First-principles data

| Compound | Theory | Remark | ΔG of adsorption at 200 °C and a pressure of 10 Pa, harmonic adsorbate model [eV] | ΔG of adsorption at 300 °C and a pressure of 10 Pa, harmonic adsorbate model [eV] | ΔG of adsorption at 400 °C and a pressure of 10 Pa, harmonic adsorbate model [eV] |
|---|---|---|---|---|---|
| MoO2Cl adsorbed on Mo(111) | r2SCAN+rVV10//rev-vdW-DF2 | the same calculation in rev-vdW-DF2 missed its lab check on binding energies | -5.95 | -5.64 | -5.33 |